Calculated properties

* monoclinic zirconia, C–Mg defect pair (C_O–Mg_Zr), charge +2, on the O site with 3 Zr at 2.05 to 2.16 Å, atom: O with 1 C at 1.31 Å, 1 Mg at 2.22 Å and 2 Zr at 2.47 to 2.65 Å, 1.3 Å from the defect: DFT (r2SCAN) O Bader charge q (ground state) -1.32 e, O Bader charge variation ΔQ with respect to the perfect lattice -0.02 e
* cubic indium oxide, F–H defect pair (Fᵢ–Hᵢ), charge state 0: DFT (r2SCAN) q_Bader(O) for one atom 0.9 Å from the defect center -1.31 e, q_Bader(In) for one atom 1.6 Å from the defect center 1.99 e, q_Bader(In) for one atom 2.4 Å from the defect center 1.93 e, q_Bader(O) for one atom 2.6 Å from the defect center -1.28 e, q_Bader(In) for one atom 2.8 Å from the defect center 1.93 e, q_Bader(O) for one atom 2.9 Å from the defect center -1.30 e
* hydroxylated monoclinic HfO2(-111), with 2.3 terminal OH and 2.3 bridging OH per nm², surface O atom (bonded to Hf, and to Hf of the adsorbate; level with the adsorbate-free surface's top heavy atom) beside the adsorbed product of the step (O)2Hf(NEtMe)2* + H2O → (O)2Hf(NEtMe)(OH)* + HNEtMe (earlier: Hf(NEtMe)4 binds at O-H and loses NEtMe as HNEtMe, then the grafted group loses NEtMe as HNEtMe to another O-H), coverage 0.76 per nm²: r2SCAN on r2SCAN+rVV10 geometries (remark: the product may have lower forms) ground-state q_Bader(O) -1.22 e, O Bader charge (core-hole state, incl. hole charge) -0.73 e
* W(110)/a-HfO₂/W(110), O atom (bonded to 4 Hf at 2.18 to 2.25 Å; 4.1 Å into the amorphous HfO2 from the electrode's outer plane) in a stack: DFT (r2SCAN) (remark: one small model of the interface; the stack has a lower, rebuilt form) q_Bader(O) in the ground state -1.36 e, change in the atom's electron count on creating its core hole, for bands within about 1 eV of the Fermi level 0.00
* corundum (alumina), F–vacancy defect pair (F_O–V_Al), charge state -2: DFT (r2SCAN) mean Bader charge on 2 O atoms at 3.1 Å from the defect centre -1.64 e, q_Bader(Al) for one atom 3.7 Å from the defect center 2.51 e, q_Bader(Al) for one atom 4.2 Å from the defect center 2.51 e, mean Bader charge on 2 O atoms at 4.4 Å from the defect centre -1.64 e, q_Bader(O) for one atom 4.6 Å from the defect center -1.64 e, q_Bader(Al) for one atom 5.2 Å from the defect center 2.52 e
* fluorinated (110) surface of rutile TiO₂ with 5.2 terminal and 5.2 bridging F atoms per nm², surface O atom (bonded to 3 Ti; 1.9 Å below the surface's top heavy atom; one of 12 alike): r2SCAN on r2SCAN+rVV10 geometries (remark: one of several forms of this termination; the surface is metastable, as it has a lower form) ground-state q_Bader(O) -1.16 e, O Bader charge (core-hole state, incl. hole charge) -0.75 e, highest minus lowest initial-state O 1s core-level shift (CLS) among like atoms 0.06 eV
* ordered Hf₀.₅Zr₀.₅O₂ [Pc], substitutional Ta on the Hf site (Ta_Hf), ferroelectric orthorhombic phase with alternating (001) planes of Hf and Zr, q = +1: DFT (r2SCAN) q_Bader(O) for one atom 3.4 Å from the defect center -1.31 e, mean Bader charge on 2 Zr atoms at 3.5 Å from the defect centre 2.67 e, mean Bader charge on 2 Hf atoms at 3.5 Å from the defect centre 2.66 e, q_Bader(Zr) for one atom 3.7 Å from the defect center 2.68 e, q_Bader(Hf) for one atom 3.8 Å from the defect center 2.66 e
* pristine ruthenium (0001) substrate, O atom (in CO; bonded to C) of the adsorbed product of the step Ru(dmbd)(CO)3 → Ru(dmbd)(CO)2* + CO* (dmbd = 2,3-dimethylbutadiene), surface concentration Γ = 0.99 nm⁻²: r2SCAN on r2SCAN+rVV10 geometries (remark: the product may have lower forms) ground-state q_Bader(O) -1.13 e, O Bader charge (core-hole state, incl. hole charge) -0.75 e, number of electrons gained by the adsorbate on core-hole formation from Bader analysis, which overestimates the charge transfer 0.93
* alpha-quartz SiO2 [P3221], Ge on Si's site next to a vacancy of Si, charge 0: DFT (r2SCAN) q_Bader(O) for one atom 3.1 Å from the defect center -1.47 e, q_Bader(O) for one atom 3.3 Å from the defect center -1.63 e, q_Bader(O) for one atom 3.6 Å from the defect center -1.62 e, q_Bader(Si) for one atom 3.7 Å from the defect center 3.24 e, q_Bader(O) for one atom 3.7 Å from the defect center -1.63 e, q_Bader(Si) for one atom 3.8 Å from the defect center 3.24 e
* pristine molybdenum (110) substrate, O atom (in C5O5W; bonded to C; one of 2 alike) of the adsorbed product of the step W(CO)6 → W(CO)5* + CO*, surface concentration Γ = 0.89 nm⁻²: r2SCAN on r2SCAN+rVV10 geometries (remark: the product may have lower forms) ground-state q_Bader(O) -1.13 e, O Bader charge (core-hole state, incl. hole charge) -0.73 e, number of electrons gained by the adsorbate on core-hole formation from Bader analysis, which overestimates the charge transfer 0.93
* InGaZnO₄ (amorphous, 6.9 surface OH per nm²), O atom (bonded to H and C; donating an H bond to O) of intact adsorbed hexafluoroacetylacetone (enol), surface concentration Γ = 0.86 nm⁻²: r2SCAN on r2SCAN+rVV10 geometries (remark: one small patch, and a learned potential made the glass; the surface is metastable, as it has a lower form; at best metastable, as a reacted form is lower; a bond of the surface opens) ground-state q_Bader(O) -1.21 e, O Bader charge (core-hole state, incl. hole charge) -0.74 e, number of electrons gained by the adsorbate on core-hole formation from Bader analysis, which overestimates the charge transfer 0.22
* β-Si₃N₄ (0001) with surface densities of 6.0 nm⁻² for NH₂ and 6.0 nm⁻² for NH, O atom (in C5H7O2, which has no bond to the surface; bonded to C; accepting 3 H bonds from N; one of 2 alike) of reacted acetylacetone (enol) (split into C5H7O2 (with no bond to the surface) and H (on N)), surface concentration Γ = 0.67 nm⁻²: r2SCAN on r2SCAN+rVV10 geometries (remark: other products may be lower) ground-state q_Bader(O) -1.24 e, O Bader charge (core-hole state, incl. hole charge) -0.74 e, number of electrons gained by the adsorbate on core-hole formation from Bader analysis, which overestimates the charge transfer 0.11
* hydroxylated rutile SnO2(110), with 4.7 terminal OH and 4.7 bridging OH per nm², surface O atom (bonded to Sn, and to Si of the adsorbate; accepting an H bond from O; level with the adsorbate-free surface's top heavy atom) beside the adsorbed product of the step O-H* + SiMe3(NMe2) → O-SiMe3* + HNMe2, surface concentration Γ = 0.78 nm⁻²: r2SCAN on r2SCAN+rVV10 geometries (remark: the product may have lower forms) ground-state q_Bader(O) -1.48 e, O Bader charge (core-hole state, incl. hole charge) -0.87 e
* β-Ga2O3 [C2/m], vanadium (V, which isn't a vacancy) on Ga's site, charge +2, on the Ga site with 4 O at 1.84 to 1.87 Å, atom: O with 1 V at 1.73 Å and 2 Ga at 1.93 to 2.12 Å, 1.7 Å from the defect: DFT (r2SCAN) O Bader charge q (ground state) -1.10 e, O Bader charge variation ΔQ with respect to the perfect lattice 0.20 e
* excess oxygen atom in a-TiN, most stable site in one supercell, with Ti atoms at 1.91, 1.95 and 2.31 Å: DFT (r2SCAN) (remark: a most stable site has a host atom moved to another place, and a lower one may have been missed; a learned potential made the glass) QTAIM charge on O -1.29 e, rough estimate of the partial volume of oxygen 3.5 Å^3, displacement of the most displaced host atom (N) 2.25 Å
* bare Si(100) in the p(2×2) buckled-dimer reconstruction, O atom (bonded to C, and to Si of the surface; O-C 1.31 Å, O-surface Si 1.83 Å) of intact adsorbed W(CO)6, surface concentration Γ = 0.85 nm⁻²: r2SCAN on r2SCAN+rVV10 geometries (remark: at best metastable, as a reacted form is lower) ground-state q_Bader(O) -1.31 e